Q: What does HSE06 give for Rb3Ba4AgHf2Zr2Nb4O24 (Cmm2, orthorhombic)?
A: The theoretical band gap Eg is 3.73 eV.

Task: estimate the PBE0 result for BaSr7Ga4Nb4O24 (P3m1, trigonal).
Answer: theoretical band gap Eg 5.62 eV

Q: What does r2SCAN give for PdU2S4 (Fdd2)?
A: The theoretical band gap Eg is 0.11 eV.

Task: estimate the HSE06 result for CeHf7O16 (P1, triclinic).
Answer: theoretical band gap Eg 3.68 eV

Task: estimate the r2SCAN result for KHg4 (I4/mmm, tetragonal) (non-spin-polarized).
Answer: theoretical band gap Eg 0.00 eV
In experiments on KHg4 (phase not stated), the band gap is 0 eV (a metal, no gap).

Task: estimate the r2SCAN+rVV10 result for CuCl2 (Pbam).
Answer: theoretical band gap Eg 0.56 eV

Q: What does HSE06 give for Rb4Hf2(O2)F10 (Immm, orthorhombic)?
A: The theoretical band gap Eg is 6.32 eV.

Task: estimate the DD-r2SCANH result for Al2SiO5 (Pnnm, orthorhombic).
Answer: theoretical band gap Eg 9.12 eV
When it is measured, the band gap is 9.2 eV (andalusite, 300 K, normal-incidence specular reflectance).

Q: What does HSE06 give for NaGaAs4 (Pnma, orthorhombic)?
A: The theoretical band gap Eg is 0.84 eV.

Q: What does HSE06 give for Cu3Cd6In3Sn2S14 (P1, triclinic)?
A: The theoretical band gap Eg is 1.63 eV.

Q: What does HSEsol give for CdInAlSiP4 (Pc)?
A: The theoretical band gap Eg is 2.10 eV.

Q: What does r2SCANh give for CuTa3O8 (P-62m, hexagonal)?
A: The theoretical band gap Eg is 2.03 eV.

Task: estimate the HSE06 result for Ag4MgBeSi2Se8 (P-4, tetragonal).
Answer: theoretical band gap Eg 2.26 eV

Task: estimate the r2SCAN result for Tl2La2GeSiO8 (P2_1, monoclinic).
Answer: theoretical band gap Eg 3.81 eV

Task: estimate the r2SCAN+rVV10 result for Cs2SnGeTe4 (P21/c).
Answer: theoretical band gap Eg 1.45 eV

Task: estimate the r2SCAN result for Th3PoO8 (Cm, monoclinic).
Answer: theoretical band gap Eg 4.10 eV